Compound, System, Method, Remark, "Minimum segregation energy over all sites, relative to an interstitial site in bulk Ru (negative if bound) [eV]"
H atom at the [1-210]-axis symmetric tilt grain boundary on the (10-11) plane of hcp Ru, 0.66 nm² per solute atom, DFT-r2SCAN, this method missed its lab check, -0.06